Computed values

## tetragonal (P42/nmc) Hf0.5Zr0.5O2 co-doped with 6.25 at.% Sr and 12.5 at.% Nb (cation basis), zero stress, one Hf13Zr13Nb4Sr2O64 special quasirandom structure (SQS)
PBEsol results
remark: the same calculation in r2SCAN+rVV10 missed its lab check; the tetragonal cell is distorted, and is tetragonal only on average
one third of the trace of the static dielectric tensor at fixed strain: 35.2
minimum principal static dielectric constant (clamped, constant strain): 20.2
intermediate principal component of the static permittivity tensor (clamped): 38.2
ε_max^S (static, largest principal value): 47.3

## tetragonal P42/nmc ZrO2 with Eu substituting 12.5% of the cation sites and charge-compensating vacancies on 3.12% of the O sites, zero stress, one Zr28Eu4O62 special quasirandom structure (SQS)
r2SCAN results
remark: the same calculation in r2SCAN+rVV10 missed its lab check; the tetragonal cell is distorted, and is tetragonal only on average; the cell is held, and may deform if free
one third of the trace of the static dielectric tensor at fixed strain: 37.7
minimum principal static dielectric constant (clamped, constant strain): 30.3
intermediate principal component of the static permittivity tensor (clamped): 35.2
ε_max^S (static, largest principal value): 47.7

## tetragonal P42/nmc ZrO2 with Al substituting 3.12% of the cation sites and Cl substituting 1.56% of the anion sites, zero stress, one Zr31AlO63Cl special quasirandom structure (SQS)
r²SCAN+rVV10 results
remark: this method missed its lab check
one third of the trace of the static dielectric tensor at fixed strain: 47.9
minimum principal static dielectric constant (clamped, constant strain): 18.3
intermediate principal component of the static permittivity tensor (clamped): 62.5
ε_max^S (static, largest principal value): 62.9

## Sn-doped m-Hf0.5Zr0.5O2 (P21/c), 6.25 cat% Sn, coherent with the (111) plane of the polar phase at +2% biaxial strain, in its own most stable orientation, one SQS supercell (Hf15Zr15Sn2O64)
LDA results
remark: not checked against measurements
one third of the trace of the static dielectric tensor at fixed strain: 19.4
static permittivity normal to the film at fixed strain, with its long axis at about 55° to the film's normal, its twofold axis at about 55° to the film's normal and the normal within its obtuse angle: 19.9
mean high-frequency relative permittivity: 5.29
minimum principal static dielectric constant (clamped, constant strain): 16.6
intermediate principal component of the static permittivity tensor (clamped): 20.3
ε_max^S (static, largest principal value): 21.3